According to HSE06 on r2SCAN geometries, an O atom (bonded to 3 In and 1 Zn; 3.45 Å from the defect) at an O vacancy (charge 0; the missing O was bonded to 4 In; nearest metals In at 1.7 Å, In at 2.3 Å, In at 2.6 Å, In at 2.7 Å and Ga at 3.4 Å) in amorphous In-Ga-Zn oxide (In:Ga:Zn = 10:1:1) (remark: such values missed their lab check; a learned potential made the glass; it may ionize in a larger cell) has a ¹⁷O quadrupolar coupling constant C_Q of 3.91 MHz.
At the LAK on r2SCAN geometries level, an O atom (neighbours Ga at 1.90 Å (which has 3 O), In at 2.07 Å (5 O), In at 2.33 Å (6 O), In at 2.40 Å (5 O); 2.42 Å from the defect) at an O vacancy (charge 0; the missing O was bonded to 2 In and 1 Ga; nearest metals Ga at 1.6 Å, In at 1.8 Å, In at 1.9 Å, In at 3.1 Å and Ga at 3.3 Å) in amorphous phase of In-Ga-Zn-O with 4:2:3 cation stoichiometry (remark: such values missed their lab check; a learned potential made the glass) shows a ¹⁷O quadrupolar coupling constant C_Q of 3.62 MHz and a quadrupole asymmetry parameter η of 0.83.
According to DFT (r2SCAN), an O atom (bonded to 4 In; 2.85 Å from the defect) at an O vacancy (charge +2; the missing O was bonded to 4 In; nearest metals In at 2.3 Å, In at 2.3 Å, In at 2.5 Å, In at 3.0 Å and In at 3.2 Å) in amorphous indium gallium oxide with an atomic In:Ga ratio of 3:1 (remark: such values missed their lab check; a learned potential made the glass; includes a lasting rearrangement of the glass; the sign means little, as η is near 1) has a ¹⁷O quadrupolar coupling constant C_Q of 3.16 MHz and a quadrupole asymmetry parameter η of 0.91.
According to LAK on r2SCAN geometries, an O atom (bonded to 1 Ga and 2 Zn at 1.84 to 1.94 Å) in amorphous InGaZnO$_4$ with a low mass density of 4.75 g cm⁻³ (defect-free quenched configuration #1) (remark: such values missed their lab check; a learned potential made the glass) has a ¹⁷O quadrupolar coupling constant C_Q of 4.86 MHz.
According to DFT (r2SCAN), an O atom (bonded to 2 In and 1 Ga; 1.66 Å from the defect) at interstitial H (charge +1; as a hydroxyl; nearest metals In at 2.7 Å, Ga at 2.7 Å, In at 2.7 Å, In at 2.8 Å and In at 2.9 Å) in amorphous In-Ga-Zn oxide (In:Ga:Zn = 4:1:1) (remark: such values missed their lab check; a learned potential made the glass) has a ¹⁷O quadrupolar coupling constant C_Q of 2.84 MHz and a quadrupole asymmetry parameter η of 0.89.
At the DFT (r2SCAN) level, an O atom (bonded to 4 Zn; 2.72 Å from the defect) at interstitial H (charge +1; as a hydroxyl; nearest metals Zn at 2.3 Å, Zn at 2.4 Å, Zn at 2.5 Å, Zn at 2.6 Å and In at 2.7 Å) in amorphous phase of In-Ga-Zn-O with 1:1:4 cation stoichiometry (remark: such values missed their lab check; a learned potential made the glass) shows a ¹⁷O quadrupolar coupling constant C_Q of 1.77 MHz and a quadrupole asymmetry parameter η of 0.38.
At the HSE06 on r2SCAN geometries level, an O atom (bonded to 1 In and 3 Zn; to 3 Zn without the defect; 2.62 Å from the defect) at interstitial H (charge -1; as H on metal; nearest metals Zn at 1.7 Å, In at 2.0 Å, In at 2.6 Å, Zn at 3.0 Å and Ga at 3.1 Å) in amorphous phase of In-Ga-Zn-O with 5:1:6 cation stoichiometry (remark: such values missed their lab check; a learned potential made the glass; usually not the lowest form at this charge) shows a ¹⁷O quadrupolar coupling constant C_Q of -1.60 MHz.
According to HSE06 on r2SCAN geometries, an O atom (bonded to 4 In at 2.11 to 2.32 Å) in amorphous In-Zn oxide (In:Zn = 1:1) (defect-free, quenched sample 3) (remark: such values missed their lab check; a learned potential made the glass) has a ¹⁷O quadrupolar coupling constant C_Q of -2.07 MHz.